Calculated properties

1. diamond cubic Si (Fd$\bar{3}$m), defect pair of a substitutional gallium dopant and a substitutional gold dopant ($\mathrm{Ga_{Si}}$–$\mathrm{Au_{Si}}$), 0 charge state, spin-1, near-C_3v symmetry: HSE06 hybrid DFT (remark: the ground state is unsure) net spin on all the Au atoms 0.34 electrons, net spin on all the Ga atoms 0.02 electrons, net spin on all the Si atoms 1.64 electrons